| Formula | System | Functional | Result |
|---|---|---|---|
| wurtzite-type ZnO with lithium substituted on 8.33% and yttrium on 8.33% of the cation sites | zero external stress, random alloy modelled by one Zn40Li4Y4O48 SQS | r2SCAN+rVV10 | effective coordination number of Zn 3.9; mean bond length around Zn 1.969 Å; effective coordination number of Li 3.9; mean bond length around Li 1.985 Å; effective coordination number of Y 4.2; mean bond length around Y 2.149 Å |
| zinc-blende-type ZnO alloyed with Mn at a cation fraction of 4.17% | zero external stress, random alloy modelled by one Zn46Mn2O48 SQS | r2SCAN+rVV10 | effective coordination number of Zn 4.0; mean bond length around Zn 1.966 Å; effective coordination number of Mn 4.0; mean bond length around Mn 2.027 Å; effective coordination number of O 4.0; mean bond length around O 1.968 Å |